[HSE06 + SOC] Sr2PdZrO6 (P21/c), holes: thermopower at 900 K for a doping level of 1e+18 cm⁻³ = 868 uV/K, thermopower at 900 K for a doping level of 1e+19 cm⁻³ = 669 uV/K, thermopower at 900 K for a doping level of 1e+20 cm⁻³ = 471 uV/K, thermopower at 900 K for a doping level of 1e+21 cm⁻³ = 273 uV/K
[r2SCAN + SOC] ZrCuSiAs-type LaZnAsO (P4/nmm), electrons (remark: The undoped crystal's own electrons and holes change the coefficient by 10 μV/K or more up to 10¹⁸ per cm³ at 900 K, and the second set's often at heavier doping and lower temperature too. Those values hang on the gap, and on giving electrons and holes the same relaxation time. r2SCAN usually makes a gap too narrow. HSE06 gives these bands a gap of 1.21 eV): thermopower at 900 K for a doping level of 1e+18 cm⁻³ = -424 uV/K, thermopower at 900 K for a doping level of 1e+19 cm⁻³ = -307 uV/K, thermopower at 900 K for a doping level of 1e+20 cm⁻³ = -135 uV/K
[r2SCAN + SOC] BaMg2Ge2 (I4/mmm), holes (remark: The undoped crystal's own electrons and holes change the coefficient by 10 μV/K or more up to 10²⁰ per cm³ at 300 K, up to 10²¹ at 600 K and up to 10²¹ at 900 K, and the second set's often at heavier doping and lower temperature too. Those values, of which some even have their sign reversed, hang on the overlap, and on giving electrons and holes the same relaxation time. r2SCAN can close a real gap. HSE06 gives these bands no gap): thermopower at 900 K for a doping level of 1e+18 cm⁻³ = -26 uV/K, thermopower at 900 K for a doping level of 1e+19 cm⁻³ = -26 uV/K, thermopower at 900 K for a doping level of 1e+20 cm⁻³ = -21 uV/K, thermopower at 900 K for a doping level of 1e+21 cm⁻³ = 21 uV/K
[HSE06 + SOC] spinel Y2MgS4 (Fd-3m), electrons: thermopower at 900 K for a doping level of 1e+18 cm⁻³ = -535 uV/K, thermopower at 900 K for a doping level of 1e+19 cm⁻³ = -339 uV/K, thermopower at 900 K for a doping level of 1e+20 cm⁻³ = -162 uV/K
[HSE06 + SOC] Li2AuIn (F-43m), holes: thermopower at 900 K for a doping level of 1e+18 cm⁻³ = -1 uV/K, thermopower at 900 K for a doping level of 1e+19 cm⁻³ = -1 uV/K, thermopower at 900 K for a doping level of 1e+20 cm⁻³ = -1 uV/K, thermopower at 900 K for a doping level of 1e+21 cm⁻³ = -1 uV/K
[HSE06 + SOC] ZnBe3O4 (I-42m), electrons: thermopower at 900 K for a doping level of 1e+18 cm⁻³ = -534 uV/K, thermopower at 900 K for a doping level of 1e+19 cm⁻³ = -337 uV/K, thermopower at 900 K for a doping level of 1e+20 cm⁻³ = -155 uV/K
[r2SCAN + SOC] monoclinic Y2MoO6, electrons (remark: The electrons are so heavy that they may hop rather than move in bands, which the calculation assumes): thermopower at 900 K for a doping level of 1e+18 cm⁻³ = -829 uV/K, thermopower at 900 K for a doping level of 1e+19 cm⁻³ = -630 uV/K, thermopower at 900 K for a doping level of 1e+20 cm⁻³ = -432 uV/K, thermopower at 900 K for a doping level of 1e+21 cm⁻³ = -231 uV/K
[HSE06] NaSmTe2 (R-3m), electrons: thermopower at 900 K for a doping level of 1e+18 cm⁻³ = -655 uV/K, thermopower at 900 K for a doping level of 1e+19 cm⁻³ = -457 uV/K, thermopower at 900 K for a doping level of 1e+20 cm⁻³ = -264 uV/K, thermopower at 900 K for a doping level of 1e+21 cm⁻³ = -104 uV/K
[r2SCAN + SOC] ZnGa2GeN4 (I-42m), holes: thermopower at 900 K for a doping level of 1e+18 cm⁻³ = 783 uV/K, thermopower at 900 K for a doping level of 1e+19 cm⁻³ = 585 uV/K, thermopower at 900 K for a doping level of 1e+20 cm⁻³ = 388 uV/K, thermopower at 900 K for a doping level of 1e+21 cm⁻³ = 202 uV/K
[HSE06 + SOC] Zr2Ni2AlBi (I-42d), holes: thermopower at 900 K for a doping level of 1e+18 cm⁻³ = -249 uV/K, thermopower at 900 K for a doping level of 1e+19 cm⁻³ = 85 uV/K, thermopower at 900 K for a doping level of 1e+20 cm⁻³ = 394 uV/K, thermopower at 900 K for a doping level of 1e+21 cm⁻³ = 213 uV/K
[HSE06 + SOC] ZnGa2Te4 (P-42m), electrons: thermopower at 900 K for a doping level of 1e+18 cm⁻³ = -563 uV/K, thermopower at 900 K for a doping level of 1e+19 cm⁻³ = -370 uV/K, thermopower at 900 K for a doping level of 1e+20 cm⁻³ = -191 uV/K
[HSE06 + SOC] MoTe2 (P-6m2), holes: thermopower at 900 K for a doping level of 1e+18 cm⁻³ = 606 uV/K, thermopower at 900 K for a doping level of 1e+19 cm⁻³ = 503 uV/K, thermopower at 900 K for a doping level of 1e+20 cm⁻³ = 309 uV/K, thermopower at 900 K for a doping level of 1e+21 cm⁻³ = 140 uV/K
[HSE06 + SOC] BaLa2Se4 (I-42d), holes: thermopower at 900 K for a doping level of 1e+18 cm⁻³ = 730 uV/K, thermopower at 900 K for a doping level of 1e+19 cm⁻³ = 532 uV/K, thermopower at 900 K for a doping level of 1e+20 cm⁻³ = 336 uV/K, thermopower at 900 K for a doping level of 1e+21 cm⁻³ = 151 uV/K
[HSE06 + SOC] rock-salt LaN (Fm-3m), electrons: thermopower at 900 K for a doping level of 1e+18 cm⁻³ = -239 uV/K, thermopower at 900 K for a doping level of 1e+19 cm⁻³ = -366 uV/K, thermopower at 900 K for a doping level of 1e+20 cm⁻³ = -210 uV/K, thermopower at 900 K for a doping level of 1e+21 cm⁻³ = -73 uV/K
[HSE06 + SOC] Zn3(BO3)2 (P-1), electrons: thermopower at 900 K for a doping level of 1e+18 cm⁻³ = -537 uV/K, thermopower at 900 K for a doping level of 1e+19 cm⁻³ = -341 uV/K, thermopower at 900 K for a doping level of 1e+20 cm⁻³ = -159 uV/K
[HSE06 + SOC] BiGaO3 (P4mm), holes: thermopower at 900 K for a doping level of 1e+18 cm⁻³ = 705 uV/K, thermopower at 900 K for a doping level of 1e+19 cm⁻³ = 507 uV/K, thermopower at 900 K for a doping level of 1e+20 cm⁻³ = 312 uV/K, thermopower at 900 K for a doping level of 1e+21 cm⁻³ = 139 uV/K
[HSE06 + SOC] Ba3GeO5 (I4/mcm), holes: thermopower at 900 K for a doping level of 1e+18 cm⁻³ = 821 uV/K, thermopower at 900 K for a doping level of 1e+19 cm⁻³ = 623 uV/K, thermopower at 900 K for a doping level of 1e+20 cm⁻³ = 424 uV/K, thermopower at 900 K for a doping level of 1e+21 cm⁻³ = 224 uV/K
[HSE06 + SOC] BaZnOS (Cmcm), holes: thermopower at 900 K for a doping level of 1e+18 cm⁻³ = 645 uV/K, thermopower at 900 K for a doping level of 1e+19 cm⁻³ = 448 uV/K, thermopower at 900 K for a doping level of 1e+20 cm⁻³ = 256 uV/K, thermopower at 900 K for a doping level of 1e+21 cm⁻³ = 113 uV/K
[HSE06 + SOC] ZnTa2O6 (P42/mnm), electrons: thermopower at 900 K for a doping level of 1e+18 cm⁻³ = -780 uV/K, thermopower at 900 K for a doping level of 1e+19 cm⁻³ = -582 uV/K, thermopower at 900 K for a doping level of 1e+20 cm⁻³ = -384 uV/K, thermopower at 900 K for a doping level of 1e+21 cm⁻³ = -186 uV/K
[r2SCAN + SOC] Cu2CdGeSeS3 (Cm), holes (remark: The undoped crystal's own electrons and holes change the coefficient by 10 μV/K or more up to 10¹⁸ per cm³ at 600 K and up to 10¹⁹ at 900 K, and the second set's often at heavier doping and lower temperature too. Those values, of which some even have their sign reversed, hang on the gap, and on giving electrons and holes the same relaxation time. r2SCAN usually makes a gap too narrow. HSE06 gives these bands a gap of 1.40 eV): thermopower at 900 K for a doping level of 1e+18 cm⁻³ = -108 uV/K, thermopower at 900 K for a doping level of 1e+19 cm⁻³ = 470 uV/K, thermopower at 900 K for a doping level of 1e+20 cm⁻³ = 367 uV/K, thermopower at 900 K for a doping level of 1e+21 cm⁻³ = 183 uV/K
[HSE06 + SOC] monoclinic ScOF (P21/c), electrons: thermopower at 900 K for a doping level of 1e+18 cm⁻³ = -852 uV/K, thermopower at 900 K for a doping level of 1e+19 cm⁻³ = -654 uV/K, thermopower at 900 K for a doping level of 1e+20 cm⁻³ = -456 uV/K, thermopower at 900 K for a doping level of 1e+21 cm⁻³ = -260 uV/K
[r2SCAN + SOC] Li3Ba2TaN4 (C2/c), holes: thermopower at 900 K for a doping level of 1e+18 cm⁻³ = 825 uV/K, thermopower at 900 K for a doping level of 1e+19 cm⁻³ = 626 uV/K, thermopower at 900 K for a doping level of 1e+20 cm⁻³ = 428 uV/K, thermopower at 900 K for a doping level of 1e+21 cm⁻³ = 229 uV/K
[r2SCAN + SOC] SnB2O3F2 (P31m), holes: thermopower at 900 K for a doping level of 1e+18 cm⁻³ = 801 uV/K, thermopower at 900 K for a doping level of 1e+19 cm⁻³ = 603 uV/K, thermopower at 900 K for a doping level of 1e+20 cm⁻³ = 406 uV/K, thermopower at 900 K for a doping level of 1e+21 cm⁻³ = 217 uV/K
[r2SCAN + SOC] Bi2O2Se (I4/mmm), holes (remark: The undoped crystal's own electrons and holes change the coefficient by 10 μV/K or more up to 10¹⁸ per cm³ at 600 K and up to 10¹⁹ at 900 K, and the second set's often at heavier doping and lower temperature too. Those values, of which some even have their sign reversed, hang on the gap, and on giving electrons and holes the same relaxation time. r2SCAN usually makes a gap too narrow. HSE06 gives these bands a gap of 0.82 eV): thermopower at 900 K for a doping level of 1e+18 cm⁻³ = -115 uV/K, thermopower at 900 K for a doping level of 1e+19 cm⁻³ = 331 uV/K, thermopower at 900 K for a doping level of 1e+20 cm⁻³ = 389 uV/K, thermopower at 900 K for a doping level of 1e+21 cm⁻³ = 207 uV/K